Computed values

Zn4S2SeTe (Pm), -2.4% (001) biaxial strain / r²SCAN / theoretical smallest direct gap: 1.100 eV